DFT results

## Mg3Cu2Zn2P4 (magnesium copper zinc phosphide) in P-3m1, no. 164, n-type carriers
r2SCAN with spin–orbit coupling results
remark: The undoped crystal's own electrons and holes change the coefficient by 10 μV/K or more up to 10²⁰ per cm³ at 300 K, up to 10²⁰ at 600 K and up to 10²⁰ at 900 K, and the second set's often at heavier doping and lower temperature too. Those values hang on the overlap, and on giving electrons and holes the same relaxation time. r2SCAN can close a real gap. HSE06 gives these bands a gap of 0.13 eV
Seebeck coefficient α for a doping density of 1e+18/cm³ at 600 K: -13 uV/K
Seebeck coefficient α for a doping density of 1e+19/cm³ at 600 K: -16 uV/K
Seebeck coefficient α for a doping density of 1e+20/cm³ at 600 K: -41 uV/K
Seebeck coefficient α for a doping density of 1e+21/cm³ at 600 K: -52 uV/K

## S4 Si1 Sr2 in P21/m, no. 11, hole carriers
HSE06 with spin–orbit coupling results
Seebeck coefficient α for a doping density of 1e+18/cm³ at 600 K: 677 uV/K
Seebeck coefficient α for a doping density of 1e+19/cm³ at 600 K: 479 uV/K
Seebeck coefficient α for a doping density of 1e+20/cm³ at 600 K: 283 uV/K
Seebeck coefficient α for a doping density of 1e+21/cm³ at 600 K: 110 uV/K

## wurtzite BP, n-type carriers
r2SCAN with spin–orbit coupling results
Seebeck coefficient α for a doping density of 1e+18/cm³ at 600 K: -550 uV/K
Seebeck coefficient α for a doping density of 1e+19/cm³ at 600 K: -356 uV/K
Seebeck coefficient α for a doping density of 1e+20/cm³ at 600 K: -194 uV/K
Seebeck coefficient α for a doping density of 1e+21/cm³ at 600 K: -86 uV/K

## BaGe (barium germanide) in Cmcm, no. 63, n-type carriers
HSE06 with spin–orbit coupling results
Seebeck coefficient α for a doping density of 1e+18/cm³ at 600 K: -11 uV/K
Seebeck coefficient α for a doping density of 1e+19/cm³ at 600 K: -11 uV/K
Seebeck coefficient α for a doping density of 1e+20/cm³ at 600 K: -14 uV/K
Seebeck coefficient α for a doping density of 1e+21/cm³ at 600 K: -33 uV/K

## InAl2N3 (indium aluminum nitride) in Cmc21, no. 36, hole carriers
HSE06 with spin–orbit coupling results
Seebeck coefficient α for a doping density of 1e+18/cm³ at 600 K: 797 uV/K
Seebeck coefficient α for a doping density of 1e+19/cm³ at 600 K: 599 uV/K
Seebeck coefficient α for a doping density of 1e+20/cm³ at 600 K: 404 uV/K
Seebeck coefficient α for a doping density of 1e+21/cm³ at 600 K: 220 uV/K

## scheelite-type YVO4, n-type carriers
r2SCAN with spin–orbit coupling results
Seebeck coefficient α for a doping density of 1e+18/cm³ at 600 K: -820 uV/K
Seebeck coefficient α for a doping density of 1e+19/cm³ at 600 K: -622 uV/K
Seebeck coefficient α for a doping density of 1e+20/cm³ at 600 K: -424 uV/K
Seebeck coefficient α for a doping density of 1e+21/cm³ at 600 K: -233 uV/K

## huntite-type ErAl3(BO3)4, n-type carriers
DFT-HSE06 results
Seebeck coefficient α for a doping density of 1e+18/cm³ at 600 K: -742 uV/K
Seebeck coefficient α for a doping density of 1e+19/cm³ at 600 K: -544 uV/K
Seebeck coefficient α for a doping density of 1e+20/cm³ at 600 K: -346 uV/K
Seebeck coefficient α for a doping density of 1e+21/cm³ at 600 K: -152 uV/K

## Ag3Sn2Ge3P6 in I-43m, holes
HSE06 with spin–orbit coupling results
Seebeck coefficient α for a doping density of 1e+18/cm³ at 600 K: 26 uV/K
Seebeck coefficient α for a doping density of 1e+19/cm³ at 600 K: 421 uV/K
Seebeck coefficient α for a doping density of 1e+20/cm³ at 600 K: 262 uV/K
Seebeck coefficient α for a doping density of 1e+21/cm³ at 600 K: 57 uV/K

## Sb1 Sc1 Se3 in P21/m, no. 11, n-type carriers
r2SCAN with spin–orbit coupling results
remark: The undoped crystal's own electrons and holes change the coefficient by 10 μV/K or more up to 10¹⁹ per cm³ at 900 K, and the second set's often at heavier doping and lower temperature too. Those values hang on the gap, and on giving electrons and holes the same relaxation time. r2SCAN usually makes a gap too narrow. HSE06 gives these bands a gap of 1.08 eV
Seebeck coefficient α for a doping density of 1e+18/cm³ at 600 K: -592 uV/K
Seebeck coefficient α for a doping density of 1e+19/cm³ at 600 K: -398 uV/K
Seebeck coefficient α for a doping density of 1e+20/cm³ at 600 K: -204 uV/K
Seebeck coefficient α for a doping density of 1e+21/cm³ at 600 K: -61 uV/K

## B2 Ba2 S6 Sr1 in C2/m, no. 12, n-type carriers
r2SCAN with spin–orbit coupling results
Seebeck coefficient α for a doping density of 1e+18/cm³ at 600 K: -610 uV/K
Seebeck coefficient α for a doping density of 1e+19/cm³ at 600 K: -414 uV/K
Seebeck coefficient α for a doping density of 1e+20/cm³ at 600 K: -233 uV/K
Seebeck coefficient α for a doping density of 1e+21/cm³ at 600 K: -105 uV/K

## Si2SeS3 in Cm, electrons
HSE06 with spin–orbit coupling results
Seebeck coefficient α for a doping density of 1e+18/cm³ at 600 K: -618 uV/K
Seebeck coefficient α for a doping density of 1e+19/cm³ at 600 K: -420 uV/K
Seebeck coefficient α for a doping density of 1e+20/cm³ at 600 K: -226 uV/K
Seebeck coefficient α for a doping density of 1e+21/cm³ at 600 K: -74 uV/K

## Sc2S3 (scandium sulfide) in Fddd, no. 70, hole carriers
HSE06 with spin–orbit coupling results
Seebeck coefficient α for a doping density of 1e+18/cm³ at 600 K: 613 uV/K
Seebeck coefficient α for a doping density of 1e+19/cm³ at 600 K: 416 uV/K
Seebeck coefficient α for a doping density of 1e+20/cm³ at 600 K: 229 uV/K
Seebeck coefficient α for a doping density of 1e+21/cm³ at 600 K: 83 uV/K

## InOCl in Pmmn, electrons
HSE06 with spin–orbit coupling results
Seebeck coefficient α for a doping density of 1e+18/cm³ at 600 K: -448 uV/K
Seebeck coefficient α for a doping density of 1e+19/cm³ at 600 K: -254 uV/K
Seebeck coefficient α for a doping density of 1e+20/cm³ at 600 K: -94 uV/K

## Tl2Hg2PdCl8 (thallium mercury palladium chloride) in C2/m, no. 12, n-type carriers
HSE06 with spin–orbit coupling results
Seebeck coefficient α for a doping density of 1e+18/cm³ at 600 K: -726 uV/K
Seebeck coefficient α for a doping density of 1e+19/cm³ at 600 K: -528 uV/K
Seebeck coefficient α for a doping density of 1e+20/cm³ at 600 K: -328 uV/K
Seebeck coefficient α for a doping density of 1e+21/cm³ at 600 K: -119 uV/K

## Ag1 Ba1 Se2 Te1 Y1 in Cmcm, no. 63, n-type carriers
HSE06 with spin–orbit coupling results
Seebeck coefficient α for a doping density of 1e+18/cm³ at 600 K: -556 uV/K
Seebeck coefficient α for a doping density of 1e+19/cm³ at 600 K: -359 uV/K
Seebeck coefficient α for a doping density of 1e+20/cm³ at 600 K: -172 uV/K
Seebeck coefficient α for a doping density of 1e+21/cm³ at 600 K: -50 uV/K

## In3AsSe3 in Pmn21, electrons
r2SCAN with spin–orbit coupling results
remark: The undoped crystal's own electrons and holes change the coefficient by 10 μV/K or more up to 10¹⁸ per cm³ at 900 K, and the second set's often at heavier doping and lower temperature too. Those values hang on the gap, and on giving electrons and holes the same relaxation time. r2SCAN usually makes a gap too narrow. HSE06 gives these bands a gap of 1.01 eV
Seebeck coefficient α for a doping density of 1e+18/cm³ at 600 K: -308 uV/K
Seebeck coefficient α for a doping density of 1e+19/cm³ at 600 K: -138 uV/K
Seebeck coefficient α for a doping density of 1e+20/cm³ at 600 K: -43 uV/K

## Ga2 Ge1 Te1 in I-42d, no. 122, n-type carriers
HSE06 with spin–orbit coupling results
Seebeck coefficient α for a doping density of 1e+18/cm³ at 600 K: -469 uV/K
Seebeck coefficient α for a doping density of 1e+19/cm³ at 600 K: -302 uV/K
Seebeck coefficient α for a doping density of 1e+20/cm³ at 600 K: -161 uV/K
Seebeck coefficient α for a doping density of 1e+21/cm³ at 600 K: -73 uV/K

## pentahydroborite (CaB2O(OH)6·2H2O), n-type carriers
r2SCAN with spin–orbit coupling results
Seebeck coefficient α for a doping density of 1e+18/cm³ at 600 K: -508 uV/K
Seebeck coefficient α for a doping density of 1e+19/cm³ at 600 K: -312 uV/K
Seebeck coefficient α for a doping density of 1e+20/cm³ at 600 K: -135 uV/K

## Cd1 Hg1 O1 Se1 in Pca21, no. 29, n-type carriers
r2SCAN with spin–orbit coupling results
remark: The undoped crystal's own electrons and holes change the coefficient by 10 μV/K or more up to 10¹⁸ per cm³ at 300 K, up to 10¹⁹ at 600 K and up to 10¹⁹ at 900 K, and the second set's often at heavier doping and lower temperature too. Those values hang on the overlap, and on giving electrons and holes the same relaxation time. r2SCAN can close a real gap. HSE06 gives these bands a gap of 0.16 eV
Seebeck coefficient α for a doping density of 1e+18/cm³ at 600 K: -50 uV/K
Seebeck coefficient α for a doping density of 1e+19/cm³ at 600 K: -55 uV/K
Seebeck coefficient α for a doping density of 1e+20/cm³ at 600 K: -40 uV/K

## CaPtP (calcium platinum phosphide) in Pmc21, no. 26, n-type carriers
HSE06 with spin–orbit coupling results
Seebeck coefficient α for a doping density of 1e+18/cm³ at 600 K: -22 uV/K
Seebeck coefficient α for a doping density of 1e+19/cm³ at 600 K: -38 uV/K
Seebeck coefficient α for a doping density of 1e+20/cm³ at 600 K: -125 uV/K
Seebeck coefficient α for a doping density of 1e+21/cm³ at 600 K: -61 uV/K

## Ta2NiSe5 (tantalum nickel selenide) in Cmcm, no. 63, hole carriers
r2SCAN with spin–orbit coupling results
remark: The undoped crystal's own electrons and holes change the coefficient by 10 μV/K or more up to 10²⁰ per cm³ at 300 K, up to 10²¹ at 600 K and up to 10²¹ at 900 K, and the second set's often at heavier doping and lower temperature too. Those values, of which some even have their sign reversed, hang on the overlap, and on giving electrons and holes the same relaxation time. r2SCAN can close a real gap. HSE06 gives these bands no gap
Seebeck coefficient α for a doping density of 1e+18/cm³ at 600 K: -16 uV/K
Seebeck coefficient α for a doping density of 1e+19/cm³ at 600 K: -15 uV/K
Seebeck coefficient α for a doping density of 1e+20/cm³ at 600 K: -5 uV/K
Seebeck coefficient α for a doping density of 1e+21/cm³ at 600 K: 29 uV/K

## S1 Se1 Si1 in P21/c, no. 14, hole carriers
r2SCAN with spin–orbit coupling results
Seebeck coefficient α for a doping density of 1e+18/cm³ at 600 K: 803 uV/K
Seebeck coefficient α for a doping density of 1e+19/cm³ at 600 K: 604 uV/K
Seebeck coefficient α for a doping density of 1e+20/cm³ at 600 K: 406 uV/K
Seebeck coefficient α for a doping density of 1e+21/cm³ at 600 K: 207 uV/K

## Ba3TiSn2O9 (barium titanium tin oxide) in P-3m1, no. 164, n-type carriers
r2SCAN with spin–orbit coupling results
Seebeck coefficient α for a doping density of 1e+18/cm³ at 600 K: -665 uV/K
Seebeck coefficient α for a doping density of 1e+19/cm³ at 600 K: -469 uV/K
Seebeck coefficient α for a doping density of 1e+20/cm³ at 600 K: -292 uV/K
Seebeck coefficient α for a doping density of 1e+21/cm³ at 600 K: -176 uV/K

## O4 Si1 Th1 in P21/c, no. 14, hole carriers
r2SCAN with spin–orbit coupling results
Seebeck coefficient α for a doping density of 1e+18/cm³ at 600 K: 727 uV/K
Seebeck coefficient α for a doping density of 1e+19/cm³ at 600 K: 529 uV/K
Seebeck coefficient α for a doping density of 1e+20/cm³ at 600 K: 332 uV/K
Seebeck coefficient α for a doping density of 1e+21/cm³ at 600 K: 149 uV/K